Calculated properties

wurtzite AlN (P63mc), Hf on Al's site next to interstitial N, charge +1, spin 1/2, about C1 symmetry / r²SCAN on HSE06 geometries / N↑ − N↓ summed over all Al atoms 0.07 electrons / N↑ − N↓ summed over all Hf atoms -0.01 electrons / N↑ − N↓ summed over all N atoms 0.95 electrons
alpha-Al2O3, Mg_Al–Ga_Al complex, +1 charge state, S = 1, near-C1 symmetry / PBEsol on HSE06 geometries / N↑ − N↓ summed over all Al atoms -0.01 electrons / N↑ − N↓ summed over all Ga atoms 0.00 electrons / N↑ − N↓ summed over all Mg atoms 0.01 electrons / N↑ − N↓ summed over all O atoms 2.01 electrons
HfO2 (Pca21), Al on Hf's site next to Y on Hf's site, charge -1, spin 1/2, about C1 symmetry / PBEsol on HSE06 geometries (remark: this charge is never the stable one; the electron may be partly the host's own) / N↑ − N↓ summed over all Al atoms -0.01 electrons / N↑ − N↓ summed over all Hf atoms -0.01 electrons / N↑ − N↓ summed over all O atoms 1.01 electrons / N↑ − N↓ summed over all Y atoms 0.00 electrons